DFT results

ωB97M-V//ωB97X-D3(BJ) gives the product complex for the gas-phase ligand-exchange reaction MoF6 + AlI3 → MoF5I + AlFI2 (multiplicity: singlet) (remark: not checked against measurements) an enthalpy relative to the separated reactants at 298 K of -65.7 kJ/mol.
RPBE ΔSCF on r2SCAN+rVV10 geometries predicts that an O atom (bonded to C, and to Ir of the surface) of intact adsorbed HCOOH on pristine iridium (111) substrate (surface coverage 0.98 nm⁻²) has an O 1s core-electron binding energy (CEBE) from E_F on a scale anchored to one measured line of 532.16 eV.
RPBE-D3//r2SCAN+rVV10 gives SiCl4 on β-Si3N4(0001) terminated by 6.0 Si-H plus 6.0 NH per nm² (associative (non-dissociative) adsorption at 0.67 nm⁻²) (remark: not checked against measurements) an E_slab+ads − E_slab − E_ads,free of -0.43 eV.
r2SCAN+rVV10 predicts that a substrate-free cubic CeO2 film (Fm-3m fluorite phase, (110) orientation, 8 cation layers) (2 O replaced by 2 F apiece on each surface per 42 Å² cell) (remark: not checked against measurements) has a surface stress along the 5.43 Å cell edge (tensile positive) of -0.86 N/m, a surface stress in the in-plane direction orthogonal to the 5.43 Å edge of the surface cell (positive values tensile) of -0.01 N/m and an absolute in-plane shear surface stress parallel to the 5.43 Å cell edge of 0.01 N/m.